Calculated properties

Calculations on the etch step (*Si)GeBr3 + H2O(g) → *SiH + GeBr3(OH)(g) (H2O breaking the last Ge-Si back bond) on H-terminated Si(111) (one H per surface Si atom) (simulation cell of 1.15 nm²) with HSE06-D3(BJ)//r2SCAN+rVV10 (remark: not checked against measurements) yield an E$_{ads}$ of the reactant (negative if bound) of -0.24 eV, a relative energy of the separated products (separated reactants = 0) of 0.93 eV, a ΔE$_{rxn}$ from isolated reactants to adsorbed products (before desorption) of 0.43 eV and a desorption energy of the gas-phase product of 0.50 eV.

With RPBE//r2SCAN+rVV10, we obtain for the etch step (*O)SiF3 + COF2(g) → *OCOF + SiF4(g) (COF2 breaking the last Si-O back bond; once the site has reacted with 1 HF) on α-quartz SiO2(0001) with 9.7 geminal silanols per nm² (1.44 nm² cell) (remark: not checked against measurements) an E$_{ads}$ of the reactant (negative if bound) of 0.21 eV, a relative energy of the separated products (separated reactants = 0) of -0.66 eV and a ΔE$_{rxn}$ from isolated reactants to adsorbed products (before desorption) of 0.56 eV.